At the r2SCAN+rVV10 on rescaled r2SCAN geometries level, F trapped at a vacancy of N in NbN (No. 187) (remark: not checked against measurements) shows a log10 of the vacancy concentration per host atom required to trap 50% of the F at 100 °C of -53.8, a log10 of the vacancy concentration per host atom required to trap 50% of the F at 400 °C of -30.2 and a log10 of the vacancy concentration per host atom required to trap 50% of the F at 800 °C of -19.2.
At the r2SCAN level, F trapped at a vacancy of B in TaB₂ (No. 191) (remark: not checked against measurements; the real crystal is probably full of vacancies, unlike this ideal one) shows a log10 of the vacancy concentration per host atom required to trap 50% of the F at 100 °C of -25.4, a log10 of the vacancy concentration per host atom required to trap 50% of the F at 400 °C of -14.4 and a log10 of the vacancy concentration per host atom required to trap 50% of the F at 800 °C of -9.3.